Computed values

Crystal & Space group & Case & Functional & Remark & Result \\
\hline
AuBi$_{2}$Te & R-3m & (11-20) facet, 4.2 Å thick & SOGGA & - & calculated band gap 0.00 eV \\
TiAl3-type HfGa$_{3}$ & - & Ga-site Sn (site 2 of 2), sublattice concentration 1/27 & HSE06 hybrid DFT & - & substitution energy 0.34 eV \\
HfTi3Mo4C8 & P2/m & neutral Hf-on-Ti antisite (site 2 of 2), 32-atom cell, from the pure elements & r2SCAN+SOC & doubtful: it includes the strain energy of another functional's geometry & formation energy 0.16 eV \\
InGaAsSb & Pmm2 & - & DFT-LDA & - & calculated gap between filled and empty levels 0.000 eV \\
CsCl-type YbPd & - & neutral Pd vacancy, supercell size: 32 atoms, chemical potential limit: Pd-rich & SevenNet-0 (machine-learned potential) & - & formation energy 1.49 eV \\
PtAl$_{4}$Si & P4/mmm & neutral Si vacancy, 24-atom cell, chemical potentials of the pure elements & PET-OMat-S (machine-learned potential) & - & formation energy 1.15 eV \\
Hg4SSe3 & Pmm2 & P substituting for Se (site 1 of 2), 1 in 12 & DFT-LDA & - & substitution energy 1.00 eV \\
Sc2MnFeCGe2 & Cm & (010) surface, 5.5 Å film & BLYP & - & density of states within about 0.2 eV of the Fermi level 0.751 states/eV per atom; spin polarisation near the Fermi level 3.71 %; largest spin moment on one atom 2.150 μB \\
Ti$_{6}$CuNi & P4/mmm & - & DFT (PBEsol) & - & density of states within about 0.4 eV of the Fermi level 1.095 states/eV per atom; energy of mixing from Ti3Cu and Ti3Ni in the P4/mmm structure 10.52 meV/atom \\
KTlAu$_{2}$Te$_{2}$ & P-3m1 & (11-20) facet, 11.6 Å thick & r2SCAN meta-GGA & - & ionization potential 4.61 eV \\
SrAl$_{12}$ & C2/m & Al-site Ga (site 3 of 3), sublattice concentration 1/24 & DFT (PBEsol) & - & density of states within about 0.4 eV of the Fermi level 0.419 states/eV per atom \\
Ti$_{3}$In & Pm-3m & (111) facet, 11.9 Å thick & DFT-LDA & doubtful: it includes the strain energy of another functional's geometry & surface energy 1.94 J/m2 \\